Simulation summary

Compound  Symmetry  Case  Method  Remark  Result
trigonal LiZrMn2Se6  P-3m1, #164  neutral V_Se (next to 3 Zr), 30-atom cell  PBEsol+DMFT  -  largest paramagnetic-state d-shell local moment at long times 3.565 Bohr magnetons; largest instantaneous d-electron local moment 3.743 Bohr magnetons
monoclinic NiAgS4  P2/c, #13  neutral V_Ag, 24-atom cell  PBEsol+DMFT  -  largest paramagnetic-state d-shell local moment at long times 0.294 Bohr magnetons; largest instantaneous d-electron local moment 1.073 Bohr magnetons
tetragonal Nb2Pd9Sb  P4/mmm, #123  -  PBEsol+DMFT  -  largest paramagnetic-state d-shell local moment at long times 0.179 Bohr magnetons; largest instantaneous d-electron local moment 1.753 Bohr magnetons
TaCo2Al  Fm-3m  -  PBEsol+DMFT  -  largest paramagnetic-state d-shell local moment at long times 0.495 Bohr magnetons; largest instantaneous d-electron local moment 1.457 Bohr magnetons
VAl12  Im-3  -  PBEsol+DMFT  -  largest paramagnetic-state d-shell local moment at long times 0.562 Bohr magnetons; largest instantaneous d-electron local moment 1.957 Bohr magnetons; quasi-particle mass in units of the bare band mass 1.206
SrCo2GeN  Cmcm  -  PBEsol+DMFT  -  largest paramagnetic-state d-shell local moment at long times 0.242 Bohr magnetons; largest instantaneous d-electron local moment 1.501 Bohr magnetons
Mg2Co3Ga  -  (10-10) film, about 8 Å thick (on the ordered crystal's own axes)  PBEsol+DMFT  -  largest paramagnetic-state d-shell local moment at long times 0.842 Bohr magnetons; largest instantaneous d-electron local moment 1.511 Bohr magnetons; quasi-particle mass in units of the bare band mass 2.375
MgSiO3 post-perovskite  -  Pd_Mg, 1 in 12  PBEsol+DMFT  -  largest paramagnetic-state d-shell local moment at long times 1.644 Bohr magnetons; largest instantaneous d-electron local moment 1.730 Bohr magnetons
rhombohedral Ti2ZrMoC4  R3m, #160  -  PBEsol+DMFT  -  largest paramagnetic-state d-shell local moment at long times 0.090 Bohr magnetons; largest instantaneous d-electron local moment 1.730 Bohr magnetons; quasi-particle mass in units of the bare band mass 1.059
trigonal BaMnP2S8(11-20) slab  P-3, #147  8.7 Å film  PBEsol+DMFT  -  largest paramagnetic-state d-shell local moment at long times 4.161 Bohr magnetons; largest instantaneous d-electron local moment 4.256 Bohr magnetons
Ca3FeN3  Cmcm  (110) surface, 12.8 Å film  PBEsol+DMFT  -  largest paramagnetic-state d-shell local moment at long times 3.227 Bohr magnetons; largest instantaneous d-electron local moment 3.378 Bohr magnetons
cubic TiSb  P213, #198  -  PBEsol+DMFT  -  largest paramagnetic-state d-shell local moment at long times 0.131 Bohr magnetons; largest instantaneous d-electron local moment 1.674 Bohr magnetons; quasi-particle mass in units of the bare band mass 1.199
rhombohedral MgNi2AsO6  R3, #146  -  PBEsol+DMFT  -  largest paramagnetic-state d-shell local moment at long times 1.690 Bohr magnetons; largest instantaneous d-electron local moment 1.820 Bohr magnetons
HfMnIrRh  F-43m  -  PBEsol+DMFT  -  largest paramagnetic-state d-shell local moment at long times 3.972 Bohr magnetons; largest instantaneous d-electron local moment 4.070 Bohr magnetons
Mo2CuAl9  P312  neutral Al vacancy (site 3 of 4), 36-atom cell  PBEsol+DMFT  -  largest paramagnetic-state d-shell local moment at long times 0.364 Bohr magnetons; largest instantaneous d-electron local moment 1.783 Bohr magnetons
tetragonal Fe4Co5  I4/mmm, #139  -  PBEsol+DMFT  -  largest paramagnetic-state d-shell local moment at long times 2.231 Bohr magnetons; largest instantaneous d-electron local moment 2.581 Bohr magnetons
cubic NiCuTe  F-43m, #216  -  PBEsol+DMFT  -  largest paramagnetic-state d-shell local moment at long times 0.063 Bohr magnetons; largest instantaneous d-electron local moment 0.928 Bohr magnetons
layered perovskite Sr2RuO4  -  P_Ru, 1 in 5  PBEsol+DMFT  -  largest paramagnetic-state d-shell local moment at long times 0.753 Bohr magnetons; largest instantaneous d-electron local moment 1.637 Bohr magnetons
tetragonal TiAu2(101) slab  I4/mmm, #139  9.5 Å film  PBEsol+DMFT  -  largest paramagnetic-state d-shell local moment at long times 0.557 Bohr magnetons; largest instantaneous d-electron local moment 1.715 Bohr magnetons; quasi-particle mass in units of the bare band mass 1.436
Heusler TiCu2In  Fm-3m, #225  neutral Cu_Ti, 32-atom cell  PBEsol+DMFT  -  largest paramagnetic-state d-shell local moment at long times 0.235 Bohr magnetons; largest instantaneous d-electron local moment 1.702 Bohr magnetons
δ′-NbN  -  -  PBEsol+DMFT  -  largest paramagnetic-state d-shell local moment at long times 0.046 Bohr magnetons; largest instantaneous d-electron local moment 1.590 Bohr magnetons; quasi-particle mass in units of the bare band mass 1.102
monoclinic Ba2ZnO3  C2/c, #15  Ru_Zn, 1 in 4  PBEsol+DMFT  -  largest paramagnetic-state d-shell local moment at long times 1.784 Bohr magnetons; largest instantaneous d-electron local moment 2.019 Bohr magnetons
monoclinic Sr2FePbO6  P21/c, #14  neutral H_i, 40-atom cell  PBEsol+DMFT  not the ground state  largest paramagnetic-state d-shell local moment at long times 4.282 Bohr magnetons; largest instantaneous d-electron local moment 4.368 Bohr magnetons
Ti2CoZn  P4/mmm  -  PBEsol+DMFT  -  largest paramagnetic-state d-shell local moment at long times 0.437 Bohr magnetons; largest instantaneous d-electron local moment 1.683 Bohr magnetons; quasi-particle mass in units of the bare band mass 1.484
pyrite-type PbO2  Pa-3  Ru substituting for Pb, 1 in 8  PBEsol+DMFT  -  largest paramagnetic-state d-shell local moment at long times 2.012 Bohr magnetons; largest instantaneous d-electron local moment 2.382 Bohr magnetons
tetragonal Cr5Ir(110) slab  P4/mmm, #123  4.0 Å film  PBEsol+DMFT  -  largest paramagnetic-state d-shell local moment at long times 0.874 Bohr magnetons; largest instantaneous d-electron local moment 2.300 Bohr magnetons; quasi-particle mass in units of the bare band mass 1.616
Heusler MnPd2Sn(110) slab  -  8.9 Å film  PBEsol+DMFT  -  largest paramagnetic-state d-shell local moment at long times 4.076 Bohr magnetons; largest instantaneous d-electron local moment 4.134 Bohr magnetons
L12 Co3Pd(111) slab  -  8.3 Å film  PBEsol+DMFT  -  largest paramagnetic-state d-shell local moment at long times 1.598 Bohr magnetons; largest instantaneous d-electron local moment 1.874 Bohr magnetons; quasi-particle mass in units of the bare band mass 4.924
NbOI3  C2  Br substituting for I (site 3 of 3), 8.33% Br  PBEsol+DMFT  -  largest paramagnetic-state d-shell local moment at long times 0.052 Bohr magnetons; largest instantaneous d-electron local moment 1.564 Bohr magnetons
tetragonal V2Fe2PtNi3  I4mm, #107  -  PBEsol+DMFT  -  largest paramagnetic-state d-shell local moment at long times 2.198 Bohr magnetons; largest instantaneous d-electron local moment 2.562 Bohr magnetons
orthorhombic BaSrRu2O6  Imm2, #44  -  PBEsol+DMFT  -  largest paramagnetic-state d-shell local moment at long times 1.146 Bohr magnetons; largest instantaneous d-electron local moment 1.825 Bohr magnetons; quasi-particle mass in units of the bare band mass 2.389
hexagonal RhNi3  P63/mmc, #194  -  PBEsol+DMFT  -  largest paramagnetic-state d-shell local moment at long times 0.293 Bohr magnetons; largest instantaneous d-electron local moment 1.234 Bohr magnetons; quasi-particle mass in units of the bare band mass 1.864